Calculated properties

When an O atom (bonded to 2 Ga and 1 Zn; 2.68 Å from the defect) at an O vacancy holding two H (charge 0; as two H on metals; the missing O was bonded to 2 In, 1 Ga and 1 Zn; nearest metals In at 2.1 Å, Zn at 2.2 Å, Ga at 2.3 Å, In at 2.6 Å and Zn at 3.0 Å) in amorphous InGaZnO4 is calculated with r2SCAN (remark: not checked against measurements; a learned potential made the glass; with the core hole its sign may differ), the initial-state O 1s binding-energy shift (relative to its element's mean in the defect-free film) is 0.29 eV and the initial-state O 1s binding-energy shift (relative to the same atom without the defect) is -0.31 eV.